Simulation summary

A slab model of the (11-20) surface of TiV2C2 (about 7 Å thick, orientation given in the ordered crystal's axes, with zirconium in place of the outermost titanium) was studied in PBEsol, where its net magnetic moment equals 0.11 μB/atom.
Within HSE06, a (100)-oriented RuCo2Cu surface (I-4m2) (5.3 Å thick layer) is found to have a net magnetic moment of 1.53 μB/atom.
a (001)-oriented Ni8Al surface (I4/mmm) (3.5 Å thick layer) was studied in optPBE-vdW, where its net magnetic moment equals 0.45 μB/atom.
a (110)-oriented Fe4Al3Si surface (P4/mmm) (4.0 Å thick layer) was studied in PBEsol+SOC, where its net magnetic moment equals 0.86 μB/atom.
Within PBEsol+U, PrTlTe2 (R-3m) is found to have a net magnetic moment of 0.55 μB/atom.
Within r2SCAN+rVV10, FeRu3Ga4 (P4/mmm) is found to have a net magnetic moment of 0.32 μB/atom.
The (11-20) surface of PtPd2Ni4 (R3m) (6.6 Å film) was studied in PBEsol, where its net magnetic moment equals 0.57 μB/atom.
Within PBEsol, TiAu3Zn3 (R-3) is found to have a net magnetic moment of 0.06 μB/atom.